DFT results

When an O atom (bonded to 1 In, 1 Ga and 1 Zn; 3.82 Å from the defect) at interstitial H (charge -1; as H on metal; nearest metals Ga at 1.5 Å, Zn at 2.7 Å, Ga at 2.8 Å, Ga at 3.0 Å and In at 3.0 Å) in low-density a-InGaZnO$_4$ model with ρ = 5.24 g·cm⁻³ is calculated with DFT (r2SCAN) (remark: such values missed their lab check; a learned potential made the glass; usually not the lowest form at this charge), the quadrupole coupling C_Q of ¹⁷O is 6.18 MHz and the field-gradient asymmetry η is 0.61.